According to HSE06, interstitial Ta in zinc-blende GaAs [F-43m] (charge +2, 3 unpaired electrons) has a radial distance R of the 4 nearest Ga atoms from Ta of 2.67 Å, a Ta–Ga stretching force constant for the 4 nearest Ga neighbors of 4.9 eV/Å², a radial distance R of the 6 nearest As atoms from Ta of 2.84 Å and a Ta–As stretching force constant for the 6 nearest As neighbors of 2.6 eV/Å².